DFT results

niobium diboride in P6/mmm, interstitial Fe diffusion by DFT-r2SCAN (remark: not checked against measurements; the ideal crystal is unstable in this method) → migration energy in the (001) plane 2.03 eV, activation energy for migration in three dimensions 2.63 eV, solution energy at the highest saddle point, relative to bulk Fe 7.41 eV, true interstitial energy above the ground-state configuration on a host lattice site 1.76 eV, interstitial migration energy Em along a path that never takes a substitutional site 0.27 eV
Ni2Si in Pnma, Ru migration by the vacancy mechanism, on Ni's site, paired with a vacancy of Ni, axes b < a < c by DFT-r2SCAN (remark: not checked against measurements; activation energies built on it missed their lab check) → diffusion barrier along [010] 1.48 eV, in-plane (100) migration barrier, upper bound 2.34 eV, upper bound on the migration barrier for three-dimensional diffusion 2.67 eV, highest saddle-point energy for solute jumps, relative to the most stable solute–vacancy pair 1.48 eV